DFT results

1. amorphous Si2N2O, one H2 molecule, at one cell's bottleneck, in a ring of 6 Si, 2 N and 4 O atoms, centred 1.97 Å from the nearest atom of the undisturbed glass, closest contact H to O 2.13 Å, at the transition state: r²SCAN+rVV10 (remark: a learned potential made the glass) total Bader charge of the molecule -0.01 e, molecular bond length 0.734 Å, largest atomic displacement u$_{max}$ (glass atoms only) 0.24 Å, strain energy of the glass network 0.23 eV
2. alpha-quartz silicon(IV) oxide (No. 154), defect pair of a F interstitial and Al replacing Si, charge +1, spin 1/2, about C1 symmetry, nucleus: Si with 4 O at 1.60 to 1.62 Å, 3.63 Å from the atom with the most spin: PBEsol on HSE06 geometries (remark: a lower, rearranged state exists; HSE06, which gave the structure, may spread the hole too far; the isotropic part lacks core polarization) isotropic hyperfine interaction with the ²⁹Si nucleus 9.79 MHz, ²⁹Si dipolar hyperfine coupling T (A∥ = a$_{iso}$ + 2T) -0.42 MHz